Computed values

Compound, Space group, Method, Theoretical energy gap [eV]
GaAuCs, "P2_1/c, monoclinic", DFT (r2SCAN), 0.00